Simulation summary

With TASK, we obtain for O-site N near the a-SiO<sub>2</sub>/a-InGaZnO<sub>4</sub> interface (5.5 Å into the amorphous SiO2 from interface 1, at a site bonded to 2 Si) (remark: one site in one model; includes a wider rearrangement of the stack; not converged with the cell's size; an unsure charge correction; the same calculation in HSE06 missed its lab check) an ε(+3/+2) − E<sub>VBM</sub>, a-InGaZnO<sub>4</sub> of 0.46 eV.